Crystal	Symmetry	Case	Method	Result
cubic GdSi$_{3}$	Pm-3m	-	r2SCAN meta-GGA	maximum local moment m$_{max}$ 7.00 μB; μ_0M_s 0.00 T; spin polarization ratio at the Fermi energy (absolute value) 0.0 %; FM stabilisation energy against the most favourable competing order -26 meV per magnetic atom
orthorhombic AcSc$_{2}$LaO$_{6}$	Pmc2$_{1}$	-	DFT (PBE)	magnetic moment per atom 0.00 μ_B/atom
tetragonal Ir$_{5}$CrSc$_{2}$B$_{2}$	P4/mbm	-	DFT (PBE)	ρ 13.76 g/cm³; E$_{compound}$ − E$_{competing}$ phases 0 meV/atom; E$_{coh}$ 6.84 eV/atom; density of states at the Fermi energy 0.41 per eV per atom
hexagonal CoLuSi$_{2}$	P6$_{3}$/mmc	-	r2SCAN meta-GGA	magnetic moment per atom 0.00 μ_B/atom
tetragonal CuLu$_{2}$O$_{4}$	I4/mmm	kelvin: 600	PBEsol+DMFT at 600 K, paramagnetic	DMFT local moment m$_{loc}$ on long timescales 0.3 μB; maximum root-mean-square z component of the instantaneous local moment in DMFT 0.82 μB
rhombohedral VLiCl$_{3}$	R3c	-	r2SCAN+U	maximum local moment m$_{max}$ 2.52 μB; μ_0M_s 0.35 T; FM stabilisation energy against the most favourable competing order 2.1 meV per magnetic atom
SmRh2In	Fm-3m	-	DFT (PBE)	bulk modulus 123 GPa
rhombohedral RuNiLaBaO$_{6}$	R3	-	r2SCAN+U	maximum local moment m$_{max}$ 1.68 μB; μ_0M_s 0.00 T; FM stabilisation energy against the most favourable competing order -25 meV per magnetic atom
LaN	Pnma	-	r2SCAN+rVV10	magnetic moment per atom 0.00 μ_B/atom
rhombohedral ordered Cs$_{0.5}$Rb$_{0.5}$SrF$_{3}$	R3	-	GW (G0W0 from r2SCAN)	calculated energy band gap 9.92 eV
SrCaMnTiO6	Pma2	-	r2SCAN+U	V/N 11.2 Å3/atom
scheelite-type TcAgO$_{4}$	-	-	r2SCAN meta-GGA	ρ 5.52 g/cm³; E$_{compound}$ − E$_{competing}$ phases -154 meV/atom; E$_{coh}$ 4.64 eV/atom